At the vdW-DF-C09 level, Mo5NbW4 in No. 123 (remark: doubtful: it includes the strain energy of another functional's geometry) shows a formation energy per atom of -0.04 eV atom⁻¹.